Calculated properties

Crystal & Space group & Case & Functional & Calculated energy gap [eV] \\
\hline
Ir-Rh-Cu compound IrRh$_{4}$Cu$_{2}$ & Imm2 & - & DFT-HSE06 & 0.00 \\
Zn2GaNO2 & Cmc21 & (100) surface, 4.8 Å film & HISS & 3.75 \\
(100)-oriented AlB$_{2}$N$_{2}$P surface & I$\bar{4}$m2 & 8.9-Å-thick slab & DFT (LDA) & 0.42 \\
Y-Rh-Au compound Y$_{2}$Rh$_{2}$Au & P4/mbm & - & DFT-HSE06 & 0.00 \\